According to HSE06 on r2SCAN geometries, an O atom (bonded to 1 In and 3 Zn at 1.90 to 2.11 Å) in amorphous indium-zinc oxide (1:2 In:Zn) (defect-free, quenched sample 3) (remark: such values missed their lab check; a learned potential made the glass; the sign means little, as η is near 1) has a C_Q(¹⁷O) of -2.73 MHz.
At the r2SCAN on r2SCAN+rVV10 geometries level, an O atom (in CH5O3Si; bonded to O and Si) of the adsorbed product of the step O-SiH2Me* + O3 → O-SiHMe(OOOH)* (earlier: SiH3Me binds at O-H and loses H as H2) on silanol-terminated SiO₂ (α-cristobalite, (101) face) with 4.9 single ≡Si–OH sites per nm² (coverage 0.61 per nm²) (remark: the product may have lower forms) shows a ground-state QTAIM charge of O of -0.81 e, a QTAIM charge of O in the presence of the core hole, including the hole's charge of -0.45 e and an extra electrons in the adsorbate's Bader volumes with the core hole relative to the ground state (overestimate of charge transfer) of 0.10.